Computed values

Compound & Space group & System & Method & Result \\
\hline
orthorhombic AsNb2P & No. 44 & (010) surface plane, 5.1 Å thick & PET-OMat-S (machine-learned potential) & surface energy 2.4 J/m2 \\
trigonal C2GeSi2Sn & No. 156 & - & DFT (r2SCAN) & formation energy 0.5 eV/atom \\